First-principles data

C16H30Al2N2O2 in P-1 by r2SCAN+rVV10 → elastic constant (C44) 5.5 GPa, elastic constant (C55) 11.7 GPa, elastic constant (C66) 7.4 GPa, elastic constant (C14) 1.3 GPa, elastic constant (C15) 2.2 GPa, elastic constant (C16) -0.2 GPa
TiRuIrAl in No. 216 by DFT (r2SCAN) → elastic constant (C11) 453 GPa, elastic constant (C12) 142 GPa, elastic constant (C44) 145 GPa
TiMoAl6 in No. 123 by DFT (r2SCAN) → elastic constant (C11) 239 GPa, elastic constant (C12) 113 GPa, elastic constant (C13) 54.8 GPa, elastic constant (C33) 281 GPa, elastic constant (C44) 111 GPa, elastic constant (C66) 149 GPa
MgAl6O10 in No. 8 by DFT (r2SCAN) → elastic constant (C44) 94.5 GPa, elastic constant (C55) 91.7 GPa, elastic constant (C66) 135 GPa, elastic constant (C15) 37.0 GPa, elastic constant (C25) -39.7 GPa, elastic constant (C35) -4.7 GPa